Calculated properties

According to DFT (r2SCAN), Mn replacing Ni at the (110) twin boundary in NiSi with the MnP structure (one solute atom per 0.68 nm²) (remark: not checked against measurements) has a segregation energy from a substitutional site in bulk NiSi (negative if bound) (most stable site) of -0.14 eV.